Computed values

With PBEsol, we obtain for LuRu2P2 (space group I4/mmm) a single-crystal elastic constant C33 of 326.7 GPa, a single-crystal elastic constant C44 of 87.88 GPa, a ν_H of 0.268, an isotropic aggregate V_P of 5.874 km/s, a S-wave velocity of the polycrystalline material of 3.308 km/s and a θ_D from the mean sound velocity of 445.3 K.

With BEEF-vdW, we obtain for NbW3S8 (space group R-3m) a single-crystal elastic constant C33 of 20.91 GPa, a single-crystal elastic constant C44 of 4.42 GPa, a maximum zone-centre phonon frequency ω_max of the modelled cell of 387.8 cm^-1 and a ν_H of 0.196.

With PBEsol, we obtain for Cd3Pt4Zn (space group I4/mmm) a single-crystal elastic constant C33 of 221.7 GPa, a single-crystal elastic constant C44 of 73.99 GPa, a ν_H of 0.353, an isotropic aggregate V_P of 4.054 km/s, a S-wave velocity of the polycrystalline material of 1.931 km/s and a θ_D from the mean sound velocity of 256.7 K.

With PBEsol, we obtain for RhTa2 (space group I4/mcm) a single-crystal elastic constant C33 of 429.0 GPa, a single-crystal elastic constant C44 of 73.41 GPa, an orientationally averaged unscreened plasma frequency of 3.241 eV, a basal-plane Drude plasma energy ħω_p of 3.093 eV, a free-carrier plasma energy in the c direction of 3.520 eV and a direction-averaged ρλ of 15.09 10⁻¹⁶ Ω m².

With PBEsol, we obtain for Ge9Si (space group I-4m2) a single-crystal elastic constant C33 of 119.7 GPa, a single-crystal elastic constant C44 of 61.58 GPa, a ν_H of 0.210, a Vickers hardness (empirical model) of 7.606 GPa, an isotropic aggregate V_P of 5.224 km/s and a S-wave velocity of the polycrystalline material of 3.164 km/s.

With PBEsol, we obtain for BaIr2Sn2 (space group I4/mmm) a single-crystal elastic constant C33 of 101.3 GPa, a single-crystal elastic constant C44 of 47.68 GPa, a ν_H of 0.274, an isotropic aggregate V_P of 3.624 km/s, a S-wave velocity of the polycrystalline material of 2.023 km/s and a θ_D from the mean sound velocity of 234.9 K.

Calculations on Se4SiSn (space group I-4) with PBEsol yield a single-crystal elastic constant C33 of 30.99 GPa, a single-crystal elastic constant C44 of 18.57 GPa, a ν_H of 0.247, an isotropic aggregate V_P of 2.591 km/s, a S-wave velocity of the polycrystalline material of 1.503 km/s and a θ_D from the mean sound velocity of 163.3 K.

With PBEsol, we obtain for Al2BaGe2La (space group P-3m1) a single-crystal elastic constant C33 of 83.75 GPa, a single-crystal elastic constant C44 of 48.87 GPa, an orientationally averaged unscreened plasma frequency of 3.212 eV, a basal-plane Drude plasma energy ħω_p of 3.503 eV, a free-carrier plasma energy in the c direction of 2.531 eV and a direction-averaged ρλ of 23.80 10⁻¹⁶ Ω m².

With PBEsol, we obtain for GeNbPd (space group P6_3mc) a single-crystal elastic constant C33 of 208.6 GPa, a single-crystal elastic constant C44 of 60.98 GPa, an orientationally averaged unscreened plasma frequency of 2.774 eV, a basal-plane Drude plasma energy ħω_p of 2.503 eV, a free-carrier plasma energy in the c direction of 3.249 eV and a direction-averaged ρλ of 17.70 10⁻¹⁶ Ω m².

Calculations on Au3HgMg2Y2 (space group I4mm) with HSE06 yield a single-crystal elastic constant C33 of 113.6 GPa, a single-crystal elastic constant C44 of 35.83 GPa, a ν_H of 0.295, an isotropic aggregate V_P of 3.425 km/s, a S-wave velocity of the polycrystalline material of 1.847 km/s and a θ_D from the mean sound velocity of 221.8 K.

Calculations on Si3W2Zn (space group P4mm) with PBEsol yield a single-crystal elastic constant C33 of 386.0 GPa, a single-crystal elastic constant C44 of 172.9 GPa, an orientationally averaged unscreened plasma frequency of 3.708 eV, a basal-plane Drude plasma energy ħω_p of 3.942 eV, a free-carrier plasma energy in the c direction of 3.188 eV and a direction-averaged ρλ of 12.33 10⁻¹⁶ Ω m².

Calculations on V2SiSb3 (space group P-4m2) with PBEsol yield a single-crystal elastic constant C33 of 244.5 GPa, a single-crystal elastic constant C44 of 68.96 GPa, an orientationally averaged unscreened plasma frequency of 2.256 eV, a basal-plane Drude plasma energy ħω_p of 2.308 eV, a free-carrier plasma energy in the c direction of 2.148 eV and a direction-averaged ρλ of 26.43 10⁻¹⁶ Ω m².